Computed values

[RPBE] asymmetric 61.9° grain boundary (1 -5 5)/(-7 -1 1) (Σ17) in CsCl-type RuAl (remark: not checked against measurements; a lower structure may exist): excess energy of the grain boundary per unit area = 1.46 J/m²
[RPBE ΔSCF on r²SCAN+rVV10 geometries] Mo(110) slab with a p(2×1) array of O adatoms in threefold-coordinated hollows (½ monolayer), surface Mo atom (bonded to O and 9 Mo, and to N and F of the adsorbate; 1.0 Å below the adsorbate-free surface's top heavy atom) beside reacted NF3 (split into N (on Mo) and 3 × F (on Mo)), adsorption density 0.89 nm⁻² (remark: its lab check passed, but had no case like this; other products may be lower): Mo 3d5/2 binding energy (referenced to the Fermi level, calibrated to one measured line) = 228.39 eV, Mo 3d5/2 BE shift from the substrate signal = 0.49 eV
[r²SCAN+rVV10//rev-vdW-DF2] solid Ga(C3H9OP)Cl3 (C3H9OP has SMILES CP(C)(C)=O), molecular crystal, space group Cc, 2 formula units per primitive cell (remark: the same calculation in rev-vdW-DF2 missed its lab check on differences between like compounds; melting and decomposition are ignored): log10(p_vap/Pa) at 25 °C = -5.3, log10(p_vap/Pa) at 125 °C = 0.0, log10(p_vap/Pa) at 175 °C = 1.7, log10(p_vap/Pa) at 225 °C = 3.1, T_sub at a vapor pressure of 1 Torr = 462 K
[harmonic transition-state theory on rev-vdW-DF2] reaction CCHCHCHCHCC* + O* → CCHCHCCHCC* + OH* on the Ru(10-15) surface (remark: this method missed its lab check on barriers; the barrier may be far too high, as the path may not begin at the reactant's lowest pose): log10(k_f/s⁻¹) at 200 °C, per site at unit coverages = -1.5, log10(k_f/s⁻¹) at 300 °C, per site at unit coverages = 1.2, log10(k_f/s⁻¹) at 400 °C, per site at unit coverages = 3.1, 300 °C reverse rate constant per site at unit coverages, log10(k/s⁻¹) = 0.2
[r2SCAN] amorphous InGaZnO4, O atom (bonded to 2 In and 1 Ga; 3.88 Å from the defect) at interstitial H (charge -1; as a hydroxyl; nearest metals Ga at 2.3 Å, Ga at 2.5 Å, Zn at 2.8 Å, In at 2.9 Å and In at 3.0 Å) (remark: not checked against measurements; a learned potential made the glass; it may ionize in a larger cell; metals trap two of the electrons, and in HSE06 such forms are almost never as stable as charge +1; includes a lasting rearrangement of the glass; without the cell's charged background, about 0.2 eV higher per unit of positive charge; with the core hole its sign may differ): initial-state chemical shift of the O 1s binding energy from its mean in the defect-free film = 0.30 eV, ΔE_B(O 1s, initial state) with respect to the same site in the defect-free cell = 0.18 eV
[r2SCAN] polar orthorhombic (Pca21) Hf0.5Zr0.5O2 with Y on 6.25% of the cation sites, Ge on 3.12% of the cation sites and compensating vacancies on 1.56% of the O sites, stress-free, one quasi-random Zr15Hf14Y2GeO63 cell, single domain, axis 1 the long one and 3 along the polarization as counted from fluorite (remark: not checked against measurements): piezoelectric coefficient e31 = -1.41 C/m², piezoelectric coefficient e32 = -1.33 C/m², piezoelectric coefficient e15 = -0.11 C/m², piezoelectric coefficient e24 = 0.69 C/m²
[r²SCAN+rVV10] a free-standing (01-11) film of 6 cation layers cut from hexagonal (P-3m1) La2O3, indexed on a 3.9 × 3.9 × 6.1 Å cell, 2×1 cell, with 1 NH3 taken up on each face per 55 Å² cell (remark: not checked against measurements; sensitive to the arrangement of H): absolute difference in E_vac between the top and bottom surfaces = 0.00 eV, ionisation energy minus that of the adsorbate-free film (taken from the bulk valence band edge, mean of both sides) = -0.09 eV
[RPBE] a single Cu adatom on bare RuO2(110), unreacted with the surface (remark: the same calculation in r2SCAN+rVV10 missed its lab check; the slab's magnetism may be an artefact): binding energy relative to the free atom (positive = bound) = 1.71 eV
[HSE06-D3(BJ) on r²SCAN+rVV10 geometries] 5-layer stack of WS2 in AbA CaC AbA BaB AcA stacking, stacking listed bottom to top, anions in uppercase (remark: not checked against measurements): electrostatic potential offset between vacuum plateaus (top minus bottom) = -49.6 mV, 2D sheet polarization normal to the plane (positive toward the top) = -0.439 pC/m
[RPBE//rev-vdW-DF2] an adlayer of atomic I on Si-terminated C54-TiSi2(111), 1.36 nm² cell (remark: not checked against measurements; the surface itself rearranges): adlayer formation energy per adsorbate at 6.6/nm², with gas-phase I2 as the reference state = -0.67 eV, adlayer formation energy per adsorbate at 7.3/nm², with gas-phase I2 as the reference state = -0.58 eV
[B2GP-PLYP-D3(BJ)//ωB97X-D3(BJ)] gaseous W(CO)2⁺, quartet, cation of: dicarbonyltungsten (remark: a ground state's spin is unsure): quartet-to-sextet electronic energy change = 0.21 eV
[optB88-vdW//r²SCAN+rVV10] clean Cu(111), methoxo(methyl)bis(methylcyclopentadienyl)hafnium adsorbed on a full inhibitor layer of butanethiol (bound by BuSH → C4H9S* + ½ H2; 6.1 per nm²), less one molecule per cell,, surface cell area 1.48 nm² (remark: not checked against measurements): energy of molecular adsorption, with negative values meaning bound = -0.95 eV
[r²SCAN+rVV10//rev-vdW-DF2] the reaction CH3NCH2CHN(CH2)CH3* → CH3N(CH2)CHCHNCH3* + H* on Co/Si-terminated CoSi(100) (remark: the same calculation in rev-vdW-DF2 missed its lab check; the slab's lower magnetic state isn't used): activation barrier relative to the adsorbed reactant = 1.14 eV
[transition-state theory on r²SCAN+rVV10] a-Al2O3 (7.2 OH/nm²), reaction [C6H5S]* + MoO2Cl2 → Cl* + [C6H5S]MoO2Cl at a full inhibitor layer of benzenethiol (bound by PhSH + OH* → C6H5S* + H2O; 2.7 per nm²), 10 Pa gas pressure, 1.11 nm² cell (remark: not checked against measurements; from a constrained structure, not a true saddle; one patch of a glass that a learned potential made; the slab has a lower form; with estimated vibrations): Arrhenius activation energy at 400 °C, relative to the adsorbed state = 0.31 eV, lg(A/s⁻¹) for the forward reaction of the adsorbed reactant, T = 400 °C = 13.2, log k (base 10, k in s⁻¹) for the surface reaction from the adsorbed state at 400 °C = 10.9, log10 k_r (reverse reaction, k_r in s⁻¹) at 400 °C = 8.6, log10 of the reaction probability per impingement at T = 400 °C = 0.0
[r²SCAN+rVV10] wurtzite-type AlN with beryllium substituted on 25% and silicon on 25% of the cation sites, 0 GPa, Al24Be12Si12N48 quasirandom supercell, single configuration: mean Z* of N normal to the c axis = -2.51 e, average cc component of the Born effective charge tensor of N = -2.64 e
[r²SCAN+rVV10] clean rutile SnO2(110), surface O atom (bonded to 3 Sn; 2.6 Å below the surface's top heavy atom; one of 6 alike): length of the shortest oxygen–tin bond = 2.02 angstrom, longest O–Sn bond = 2.16 angstrom